Simulation summary

At the r²SCAN+U level, Fe$_{2}$BiBa$_{3}$O$_{8}$ (P$\bar{3}$m1) shows a mean net atomic charge of Ba from Bader analysis of 1.59 e, a mean net atomic charge of Bi from Bader analysis of 2.15 e, a mean net atomic charge of Fe from Bader analysis of 1.74 e and a mean net atomic charge of O from Bader analysis of -1.30 e. At the r²SCAN level, SnAu$_{3}$Ca$_{4}$ (R$\bar{3}$m) shows an Im ε$_{inter}$ at ħω = 3 eV of 4.5 and an Im ε$_{inter}$ at ħω = 5 eV of 4.8.